DFT results

Within r2SCAN + spin-orbit coupling, free holes in ZnIn2GeN4 (I-42m) (remark: The undoped crystal's own electrons and holes change the coefficient by 10 μV/K or more up to 10¹⁹ per cm³ at 900 K, and the second set's often at heavier doping and lower temperature too. Those values hang on the gap, and on giving electrons and holes the same relaxation time. r2SCAN usually makes a gap too narrow. HSE06 gives these bands a gap of 1.54 eV) is found to have a Seebeck coefficient (1e+18 cm⁻³ doping, 600 K) of 743 μV/K, a Seebeck coefficient (1e+19 cm⁻³ doping, 600 K) of 550 μV/K, a Seebeck coefficient (1e+20 cm⁻³ doping, 600 K) of 355 μV/K and a Seebeck coefficient (1e+21 cm⁻³ doping, 600 K) of 179 μV/K.